Simulation summary

Heusler Ru2MnGa, (Ga_Mn + Mn_Ga) defect complex, charge: 0
functional: r2SCAN
ΔE for site exchange of a nearby atom pair: 1.01 eV